First-principles data

Within PBE+D3(BJ), ordered AlP0.6As0.4 (space group R3m, rhombohedral) (remark: doubtful: it includes the strain energy of another functional's geometry) is found to have a formation energy of -0.53 eV atom⁻¹. AlGa3P3As (space group Cm) was studied in r2SCAN+D3(BJ)+SOC (remark: doubtful: it includes the strain energy of another functional's geometry), where its formation energy equals -0.55 eV atom⁻¹.